Computed values

- La2Cu2O5(100) surface (Pbam), t_film = 8.1 Å: vdW-DF3-opt1 (remark: doubtful: it includes the strain energy of another functional's geometry) surface energy per unit area 1.7 J/m^2
- YFeB (P4/nmm), (100) surface, 3.5 Å film: mBEEF (remark: doubtful: it includes the strain energy of another functional's geometry) surface energy per unit area 2.0 J/m^2
- RuOsTe4(110) surface (P2/m), t_film = 12.8 Å: LDA (remark: doubtful: it includes the strain energy of another functional's geometry) surface energy per unit area 1.1 J/m^2
- GaAlNAs (Pmn21), (100) surface, 5.2 Å film: PET-MAD-S 1.6 (machine-learned potential) surface energy per unit area 0.9 J/m^2
- In2Se(10-10) surface (P-3m1), t_film = 10.5 Å: PBEsol surface energy per unit area 0.3 J/m^2
- BaAs3(100) surface (P21/c), t_film = 12.9 Å: r2SCAN surface energy per unit area 0.4 J/m^2
- LaOBr(101) surface (P4/nmm), t_film = 14.3 Å: r2SCAN surface energy per unit area 0.8 J/m^2
- TaNbMo2(010) surface (Cmm2), t_film = 4.6 Å: r2SCAN surface energy per unit area 2.7 J/m^2